DFT results

| formula | space group | system | functional | r2SCAN e-ph coupling parameter λ (incl. SOC correction, if any) |
|---|---|---|---|---|
| trigonal Fe7 Ru2 Si9 | P-3m1 | spin-orbit: if heavy | linear response in r2SCAN | 0.10 |